{"formula": "CsKTe3", "sg": "#36", "xc": "G0W0@r2SCAN", "calculated smallest vertical QP gap minus fundamental QP gap (G₀W₀ without e–h interaction) [eV]": 0.07}
{"formula": "Cs2Th2Se5", "sg": "#64", "xc": "r2SCAN+rVV10", "volumetric mass density [g/cc]": 6.42, "formation energy with respect to competing phases [meV per atom]": -25, "cohesive energy per atom [eV atom⁻¹]": 5.00}
{"formula": "Ag2TiO3", "sg": "C2/c", "xc": "r2SCAN+rVV10", "volumetric mass density [g/cc]": 6.67, "formation energy with respect to competing phases [meV per atom]": 11, "cohesive energy per atom [eV atom⁻¹]": 5.06}
{"formula": "monoclinic ZnAs2", "xc": "r2SCAN+rVV10", "net magnetization [μB/atom]": 0.0}
{"formula": "BaAlF5", "sg": "P212121", "experiment": "density 4.53 g/cm³ (α, orthorhombic, powder)", "xc": "r2SCAN", "volumetric mass density [g/cc]": 4.59, "formation energy with respect to competing phases [meV per atom]": -6, "cohesive energy per atom [eV atom⁻¹]": 5.50}
{"formula": "Li2Sr3Sc2O5S2", "sg": "#139", "xc": "r2SCAN", "average volume per atom [Å^3/atom]": 16}
{"formula": "Ba2HgTeO6", "sg": "#148", "xc": "G0W0@r2SCAN (with r2SCAN's spin-orbit coupling added)", "calculated G0W0+SOC direct band gap [eV]": 1.95, "calculated minimum direct gap minus fundamental gap from G0W0 with spin-orbit coupling [eV]": 0.00}
{"formula": "AuInO2", "sg": "P63/mmc", "xc": "HSE06", "calculated Eg (direct) [eV]": 2.47, "bandgap calculated with spin–orbit coupling (SOC) [eV]": 0.96}
{"formula": "ZrGe2O6", "sg": "#136", "xc": "G0W0@r2SCAN, before the exciton", "calculated fundamental gap from G0W0 without electron–hole interaction [eV]": 5.02}
{"formula": "GaSiO3 (10-11) surface", "sg": "#162", "xc": "r2SCAN", "surface energy σ [J m-2]": 1.2}
{"formula": "Fe3NiSi", "sg": "#198", "xc": "r2SCAN", "rigidity modulus [GPa]": 84, "Young modulus [GPa]": 219}
{"formula": "Mg2Cd3TeS4", "sg": "I-4m2", "xc": "HSE06, with r2SCAN's spin-orbit correction", "calculated absorber band gap in the cell [eV]": 1.65}
{"formula": "A15 Mo3Si", "sg": "#223", "xc": "r2SCAN+DMFT at 600 K with a fixed double counting", "magnetic-ion contribution to the states at the poorer edge of the DMFT gap (0 if there is no gap or a wide band sets it) [%]": 0.00}
{"formula": "Ti8Nb", "sg": "C2/m", "xc": "r2SCAN", "remark": "the magnetic order is undecided", "net magnetization [μB/atom]": 0.1}
{"formula": "RhAg8 (110) surface", "sg": "#139", "xc": "r2SCAN", "work function φ [eV]": 4.2}
{"formula": "Lu6Mn23", "sg": "#225", "experiment": "saturation moment per atom 0.317 μB (spontaneous magnetization)", "xc": "r2SCAN", "maximum local magnetic moment [μB]": 3.75, "μ0M [T]": 0.82, "magnitude of the spin polarization at the Fermi level [%]": 64}